First-principles data

| Crystal | Symmetry | System | Theory | Remark | Result |
|---|---|---|---|---|---|
| PtNi$_2$Cu$_5$ | Pbam | Zn$_{Pt}$, 1-in-4 replacement | PBEsol | - | mean density of states in a window of roughly ±0.4 eV centred on E$_F$ 0.754 states/eV per atom |
| Zr$_2$PdAl | P4/mmm | Ta$_{Zr}$, 1-in-16 replacement | HISS | - | mean density of states in a window of roughly ±0.4 eV centred on E$_F$ 0.578 states/eV per atom |
| Ag$_2$GaAl$_6$ | C2/m | neutral N$_{i}$, 27-site supercell | PBEsol | - | mean density of states in a window of roughly ±0.4 eV centred on E$_F$ 0.374 states/eV per atom |
| AgAuSn | F-43m | neutral Au-on-Sn antisite, 24-atom cell | HSE06 | - | mean density of states in a window of roughly ±0.4 eV centred on E$_F$ 0.329 states/eV per atom |
| BaTiPN | P4/nmm | - | LDA | - | mean density of states in a window of roughly ±0.4 eV centred on E$_F$ 0.177 states/eV per atom |
| PdPtNi$_2$Ge$_2$ | P4mm | Au$_{Pd}$, 1-in-4 replacement | r2SCAN+SOC | - | mean density of states in a window of roughly ±0.4 eV centred on E$_F$ 0.281 states/eV per atom |
| CoAg$_2$Al$_2$ | I4mm | Ga$_{Al}$ (12-fold site), 1-in-10 replacement | PBEsol | - | mean density of states in a window of roughly ±0.4 eV centred on E$_F$ 0.502 states/eV per atom; spin polarisation near the Fermi level -5.46 %; total spin moment m$_s$ of the cell 1.676 Bohr magnetons; largest atomic spin magnetic moment 0.372 Bohr magnetons |
| Mg4FeCu15In4 | R3m | - | N12 | - | mean density of states in a window of roughly ±0.4 eV centred on E$_F$ 0.468 states/eV per atom; spin polarisation near the Fermi level -13.44 %; largest atomic spin magnetic moment 2.291 Bohr magnetons |
| MgTi2O4 | I41/amd | Cu substituting for Mg, 1 in 4 | HSE06 | doubtful: the cells may differ in a second way, such as a distortion that only some of them made, so their differences needn't come from the stated change | mean density of states in a window of roughly ±0.4 eV centred on E$_F$ 0.157 states/eV per atom |
| TiTaC | R3m | Zr$_{Ta}$ (site 1 of 2), 1-in-8 replacement | HSE06 | - | mean density of states in a window of roughly ±0.4 eV centred on E$_F$ 0.425 states/eV per atom |
| TiNiSi$_4$ | C2/m | neutral Si$_{Ni}$, 36-site supercell | r2SCAN | - | mean density of states in a window of roughly ±0.4 eV centred on E$_F$ 0.385 states/eV per atom |
| Zr$_2$PtPdCu$_2$In$_2$ | P$\bar{4}$m2 | - | r2SCAN+SOC | - | mean density of states in a window of roughly ±0.4 eV centred on E$_F$ 0.391 states/eV per atom |